Compound	System	Functional	Remark	¹¹⁵In quadrupolar coupling constant C_Q [MHz]
InGaZnO4 (amorphous)	In atom (bonded to 5 O; 3.79 Å from the defect) at an O vacancy holding two H (charge 0; as two H on metals; the missing O was bonded to 1 In and 2 Ga; nearest metals Ga at 2.0 Å, Ga at 2.0 Å, In at 2.4 Å, Zn at 2.9 Å and Zn at 3.0 Å)	HSE06 on r2SCAN geometries	such values missed their lab check, which had only other elements; a learned potential made the glass	-191